W by LDA → mean density of states in a window of roughly ±0.2 eV centred on E_F 0.483 states/eV per atom, average Fermi velocity 7.993 10⁵ m/s
CuAg₂N in C2/m, keeping the CuAg₂O lattice by HSE → mean density of states in a window of roughly ±0.2 eV centred on E_F 0.103 states/eV per atom